Formula; Symmetry; Case; Theory; Remark; Result; measured
AlCo4Si3; Im-3m; -; PET-OMat-S (machine-learned potential); -; "polycrystalline transverse sound velocity 3.083 km s⁻¹; Debye temperature from elastic constants 465.0 K"; -
CaF2; Fm-3m; uniaxial strain ε = -1% along [110]; r2SCAN+D4; -; ε(0) 7.1; unstrained CaF2 (fluorite, Fm-3m): static permittivity = 6.8 (298 K, colourless)
CuZrHf4; P4/mmm; -; DFT-LDA; -; electronic density of states near the Fermi level (within about 0.2 eV) 1.037 states/eV per atom; -
CdAgPO4; I-4; in the unit cell of NaCdPO4; r2SCAN meta-GGA; -; "mean nearest-neighbour (NN) spacing 1.740 Å; mean bond length between the Ag site and its 4 nearest neighbours 2.321 Å"; -
Al3InP4; P3m1; shear strain of +2.25% between the [0001] and [1-100] directions; TASK; -; calculated VBM–CBM gap 2.38 eV; -
Al3N2As; I-4m2; -; GGA-PBEsol; -; electronic density of states near the Fermi level (within about 0.2 eV) 0.103 states/eV per atom; -
GaAg2BTe2Se2; C2; -; PBEsol+D3; -; mixing energy relative to Ag2GaBSe4 and Ag2GaBTe4 in the I-4 structure 7.721 meV/atom; -
InGa7Sb8; R3m; -; SOGGA; doubtful: it includes the strain energy of another functional's geometry; formation enthalpy -0.06 eV/atom; -